[EAM (force field)] cubic MgZrCuAg (F-43m): bulk modulus = 99 GPa
[PBEsol] orthorhombic Zr4AgAu3Zn4 (Imm2): bulk modulus = 133 GPa